We ran DFT-PBEsol on tungsten at a substitutional site (W_Si) in hexagonal diamond Si (P6_3/mmc) (1 in 36) and found that its net spin magnetization integrated over the cell is 2 Bohr magnetons and its largest local magnetic moment (spin contribution) is 1.062 Bohr magnetons. When cobalt-site iron (Fe_Co) in orthorhombic CoPS (Pca2_1) (1 in 8) is calculated with DFT-PBEsol, the net spin magnetization integrated over the cell is 1 Bohr magnetons and the largest local magnetic moment (spin contribution) is 0.844 Bohr magnetons. We ran r²SCAN+D3(BJ) on Ca substituting for Na in CsNaPH (P3m1) (1 in 9) and found that its net spin magnetization integrated over the cell is 1 Bohr magnetons. When a neutral Al vacancy (site 1 of 2) in GaAl5P6 (P31m) (36-atom cell) is calculated with DFT-PBEsol (remark: doubtful: the moment doesn't fit the electron count, so bands are partly filled on this k-mesh), the net spin magnetization integrated over the cell is 1.499 Bohr magnetons and the largest local magnetic moment (spin contribution) is 0.230 Bohr magnetons. When sulfur-site antimony (Sb_S) (site 2 of 3) in trigonal ordered GaTe0.625S0.375 (P3m1) (1 in 9) is calculated with DFT (LDA) (remark: doubtful), the net spin magnetization integrated over the cell is 0.000 Bohr magnetons and the largest local magnetic moment (spin contribution) is 0.000 Bohr magnetons. We ran DFT-PBEsol on tin-site gallium (Ga_Sn) in orthorhombic SnCa2O4 (Pbam) (1 in 8) and found that its net spin magnetization integrated over the cell is 0.993 Bohr magnetons and its largest local magnetic moment (spin contribution) is 0.096 Bohr magnetons. When selenium-site antimony (Sb_Se) in triclinic PbK2SSe (P-1) (1 in 6) is calculated with DFT-PBEsol (remark: doubtful: it relaxed to a cell whose proportions differ from the given one's by over 8%), the net spin magnetization integrated over the cell is 1 Bohr magnetons and the largest local magnetic moment (spin contribution) is 0.273 Bohr magnetons. When silicon-site zinc (Zn_Si) in monoclinic SiS2 (P2_1/c) (1 in 12) is calculated with r²SCAN+D3(BJ), the net spin magnetization integrated over the cell is 2 Bohr magnetons and the largest local magnetic moment (spin contribution) is 0.280 Bohr magnetons. We ran DFT-r2SCAN on Cu substituting for Pd (site 3 of 4) in Cr2MnPd9 (P4/mmm) (1 in 36) (remark: doubtful) and found that its net spin magnetization integrated over the cell is 45.06 Bohr magnetons. When tungsten-site iridium (Ir_W) in tetragonal WO3 (P4/nmm) (1 in 8) is calculated with AM05 (remark: doubtful: the moment doesn't fit the electron count, so bands are partly filled on this k-mesh), the net spin magnetization integrated over the cell is 1.444 Bohr magnetons and the largest local magnetic moment (spin contribution) is 0.387 Bohr magnetons. We ran DFT-r2SCAN on aluminum-site mercury (Hg_Al) (site 4 of 6) in trigonal ordered Sc0.25Al0.75N (P3m1) (1 in 18) and found that its net spin magnetization integrated over the cell is 1 Bohr magnetons and its largest local magnetic moment (spin contribution) is 0.208 Bohr magnetons. We ran DFT-r2SCAN on bismuth-site germanium (Ge_Bi) in rhombohedral InBiO3 (R3c) (1 in 8) and found that its net spin magnetization integrated over the cell is 1 Bohr magnetons and its largest local magnetic moment (spin contribution) is 0.191 Bohr magnetons. We ran SCAN0 on antimony-site silicon (Si_Sb) in cubic Ca3SbBr3 (Pm-3m) (1 in 4) (remark: doubtful) and found that its net spin magnetization integrated over the cell is 0.250 Bohr magnetons and its largest local magnetic moment (spin contribution) is 0.059 Bohr magnetons. When a neutral Nb vacancy in Ba2GaNbO6 (P4/mmm) (40-atom cell) is calculated with r²SCAN+D3(BJ), the net spin magnetization integrated over the cell is 5 Bohr magnetons and the largest local magnetic moment (spin contribution) is 0.522 Bohr magnetons. When a neutral tellurium vacancy (V_Te) (site 6 of 7) in trigonal Mo2W2STe7 (P3m1) (36-atom cell) is calculated with SOGGA, the net spin magnetization integrated over the cell is 1.98 Bohr magnetons and the largest local magnetic moment (spin contribution) is 0.575 Bohr magnetons. We ran DFT-PBEsol on a neutral Ga vacancy (next to 1 Ga, 2 S and 1 Te) in a sheet of Ga2TeS (32-atom cell) (remark: doubtful) and found that its net spin magnetization integrated over the cell is 0.318 Bohr magnetons and its largest local magnetic moment (spin contribution) is 0.021 Bohr magnetons. We ran r²SCAN+D3(BJ) on oxygen-site hydrogen (H_O) (4-fold site) in GdFeO3-type VYO3 (1 in 24) and found that its net spin magnetization integrated over the cell is 17 Bohr magnetons and its largest local magnetic moment (spin contribution) is 1.778 Bohr magnetons. We ran HSE06+D3(BJ) on selenium-site arsenic (As_Se) in trigonal Zr2HfS4Se2 (P-3m1) (1 in 8) (remark: doubtful) and found that its net spin magnetization integrated over the cell is 0.000 Bohr magnetons and its largest local magnetic moment (spin contribution) is 0.000 Bohr magnetons. We ran r²SCAN+D3(BJ)-ATM on vanadium-site hafnium (Hf_V) in monoclinic V2Ca3O8 (C2/m) (1 in 8) and found that its net spin magnetization integrated over the cell is 1 Bohr magnetons and its largest local magnetic moment (spin contribution) is 0.722 Bohr magnetons. We ran DFT-PBEsol on a neutral Sb vacancy (site 4 of 5) in Al7As2Sb5 (P1) (42-atom cell) (remark: doubtful) and found that its net spin magnetization integrated over the cell is 0.099 Bohr magnetons and its largest local magnetic moment (spin contribution) is 0.011 Bohr magnetons. When Lu substituting for Sr in Sr2AlNbO6 (Fm-3m) (1 in 8) is calculated with HLE16 (remark: doubtful), the net spin magnetization integrated over the cell is 1.004 Bohr magnetons. We ran DSH on Li substituting for Hf in cotunnite HfO2 (Pnma) (1 in 8) (remark: doubtful) and found that its net spin magnetization integrated over the cell is 2 Bohr magnetons and its largest local magnetic moment (spin contribution) is 0.733 Bohr magnetons. When a neutral tantalum vacancy (V_Ta) (8-fold site) in monoclinic Ta2TiMgO8 (C2) (48-atom cell) is calculated with r²SCAN+D3(BJ), the net spin magnetization integrated over the cell is 5 Bohr magnetons and the largest local magnetic moment (spin contribution) is 0.733 Bohr magnetons. We ran DFT-PBEsol on francium-site radium (Ra_Fr) in hexagonal ScFrSe2 (P6_3/mmc) (1 in 8) (remark: doubtful) and found that its net spin magnetization integrated over the cell is 0.263 Bohr magnetons and its largest local magnetic moment (spin contribution) is 0.021 Bohr magnetons.